Formula & System & Method & Remark & Cl-Al distance in the product between the atoms that were meant to bond [Å] \\
\hline
α-AlF$_3$(01-12) at its fivefold-coordinated site & ligand transfer F* + HCl → Cl* + HF, which hands Cl to a top Al atom (originally bonded to 5 F), 1.92 nm² cell & r2SCAN+rVV10 & the ligand ends on another atom & 3.81 \\